First-principles data

transition-state theory on optB88-vdW//r²SCAN+rVV10 gives the reaction Mo(NMe2)4 → C8H23MoN4* + H* (by C-H scission; Mo(NMe2)4 = tetrakis(dimethylamido)molybdenum) at a full inhibitor layer of acetylacetone (enol) (bound by Hacac → C5H7O2* + ½ H2; 3.3 per nm²) on Mo (110), bare (1.54 nm² cell, gas at 10 Pa) (remark: not checked against measurements; a product has no bond to the surface, and might desorb; an unconfirmed saddle; with estimated vibrations) a log10 of the reverse rate constant in s⁻¹ at 250 °C of -0.2.
r²SCAN with semicore states predicts that a Ga atom (bonded to 4 O at 1.83 to 1.89 Å) (the 3rd highest in coupling of 3 such) in amorphous In-Ga mixed oxide with a molar In-to-Ga ratio of 1:5 (defect-free, quenched sample 1) (remark: such values missed their lab check; a learned potential made the glass) has a ⁷¹Ga quadrupolar coupling constant C_Q of -13.6 MHz.
PW6B95-D3(BJ)//ωB97X-D3(BJ) predicts that an intermediate of the gas-phase ligand exchange ZrCl4 + BH3 → ZrHCl3 + BH2Cl (singlet, with both the old and the new bonds) (remark: not checked against measurements) has an enthalpy relative to the separated reactants at 298 K of -82.8 kJ mol⁻¹.
ωB97M-V/SMD//B3LYP-D4 predicts that the Si–Br bond-breaking reaction in the aqueous acid hydrolysis of SiH<sub>3</sub>-Br by H<sub>3</sub>O⁺ (3 further explicit waters, etchant at 1 mol/L, associative path) (remark: this method missed its lab check; rough, as its top isn't a saddle; probably too high, as the hydronium must stay beside the bond) has a gas-phase electronic contribution to ΔG‡ at 25 °C of 57.8 kJ mol⁻¹, a ΔΔG‡_solv (continuum model, 25 °C) of -53.3 kJ mol⁻¹, a zero-point energy contribution to the Gibbs free energy of activation at 25 °C of 5.1 kJ mol⁻¹, a thermal correction to ΔH‡ at 25 °C (ZPE not included) of 0.8 kJ mol⁻¹ and an entropic contribution (−TΔS‡) to the Gibbs free energy of activation at 25 °C of 44.0 kJ mol⁻¹.